* Zn3RuSc2 [P63/mmc, hexagonal]: r²SCAN mean Sc Bader volume 11.8 Å³, mean Ru Bader volume 23.6 Å³, mean Zn Bader volume 16.6 Å³